Computed values

## C at the (11-21)[1-100] symmetric tilt grain boundary in hcp Ru, one solute atom per 0.84 nm²
GGA-PBEsol results
remark: the same calculation in r2SCAN missed its lab check
segregation energy at the most stable site, relative to an interstitial site in bulk Ru (negative = favorable segregation): -0.32 eV

## interfacial N at coincident Ru(0001)/low-quartz SiO$_2$(0001) (O-terminated), most stable interstitial configuration, interfacial area of 0.82 nm² per solute, 13:4 surface-cell matching, rotated 13.9°, strains of -0.9% and -0.9% applied to SiO$_2$
r²SCAN results
remark: not checked against measurements; an idealized interface, with no sites tried inside the SiO2
energy change on moving the solute from an interstitial site in bulk Ru to the segregation site: -1.93 eV

## B at the coincidence interface of Ru(0001) with N-terminated TiN(111), substituting for Ru 1.6 Å from the interface plane, one solute atom per 1.01 nm², matched at 16:13 surface cells, rotated by 13.9°, TiN strained by 0.3% and 0.3%
r²SCAN results
remark: not checked against measurements; an idealized interface, with no sites tried inside the TiN; the solute relaxes over 1 Å off that site
energy change on moving the solute from an interstitial site in bulk Ru to the segregation site: -0.48 eV

## C at the coincidence interface of Ru(0001) with Ti(0001), most stable interstitial site, one solute atom per 1.01 nm², matched at 16:13 surface cells, rotated by 13.9°, Ti strained by 2.2% and 2.2%
r²SCAN results
remark: not checked against measurements; an idealized interface, with no sites tried inside the Ti; a lower, rearranged form isn't counted
energy change on moving the solute from an interstitial site in bulk Ru to the segregation site: -2.14 eV

## B segregated to the coincidence interface between Ru(0001) and Ta-terminated TaN(0001) in the WC structure, 1.01 nm² of interface per solute atom, surface cell ratio 16:13, relative rotation 13.9°, residual TaN strain 2.2% / 2.2%
GGA-PBEsol results
remark: not checked against measurements; an idealized interface, with no sites tried inside the TaN
segregation energy at the most stable site, relative to an interstitial site in bulk Ru (negative = favorable segregation): -1.73 eV

## B at the coincidence interface of Ru(0001) with Si-terminated 3C-SiC(111), substituting for Ru 1.6 Å from the interface plane, one solute atom per 0.76 nm², matched at 4:3 surface cells, rotated by 30°, SiC strained by 1.4% and 1.4%
r²SCAN results
remark: not checked against measurements; an idealized interface, with no sites tried inside the SiC
energy change on moving the solute from an interstitial site in bulk Ru to the segregation site: 0.01 eV